compound  space group  case  theory  result
Ta3B4  Immm  applied [100]–[001] shear of +1.5%  r2SCAN meta-GGA  mean nearest-neighbour (NN) spacing 2.060 angstrom; distance from boron to the closest atom in its first coordination shell 1.800 angstrom; d_max from B to its first coordination shell 1.859 angstrom
In3Au2Sb2  Fmm2  in the Au2In3Bi2 lattice  DFT (PBEsol)  mean nearest-neighbour (NN) spacing 2.992 angstrom; average Sb-site bond length (first coordination sphere) 3.367 angstrom
C8H8I4  P21/c  +3% strain along the [010] axis, no transverse cell relaxation  r2SCAN+D3(BJ)  mean nearest-neighbour (NN) spacing 1.345 angstrom; distance from iodine to the closest atom in its first coordination shell 2.108 angstrom; d_max from I to its first coordination shell 2.114 angstrom
ordered Ga0.375Al0.625P0.875As0.125  R3m  ε_biax = +1.5% in the (0001) plane, all other strains zero  HSE06 hybrid DFT  mean nearest-neighbour (NN) spacing 2.384 angstrom; distance from gallium to the closest atom in its first coordination shell 2.382 angstrom; d_max from Ga to its first coordination shell 2.403 angstrom
Al3S2  R-3m  in the Al3Se2 lattice  r2SCAN meta-GGA  mean nearest-neighbour (NN) spacing 2.579 angstrom; mean bond length between the S site and its 6 nearest neighbours 2.683 angstrom
Hf3SiO  Cmcm  in the Ti3SiO lattice  r2SCAN meta-GGA  mean nearest-neighbour (NN) spacing 2.202 angstrom; mean bond length between the Hf site and its 2 nearest neighbours 2.146 angstrom
TiMnO3  R3c  -2.4% biaxial strain in the (0001) plane, other dimensions held  r2SCAN meta-GGA  mean nearest-neighbour (NN) spacing 1.897 angstrom; distance from manganese to the closest atom in its first coordination shell 2.039 angstrom; d_max from Mn to its first coordination shell 2.206 angstrom
VTiO4  Pmn21  in the VWO4 lattice  DFT (PBEsol)  mean nearest-neighbour (NN) spacing 1.866 angstrom; mean bond length between the Ti site and its 6 nearest neighbours 1.959 angstrom